First-principles data

| Crystal | Symmetry | Method | Magnetization M [Bohr magnetons per atom] |
|---|---|---|---|
| RbLa₂Ti₂NbO₁₀ | P4mm, #99 | DFT (r2SCAN) | 0.00 |
| Sc₃ReO | C2/m, #12 | DFT (r2SCAN) | 0.00 |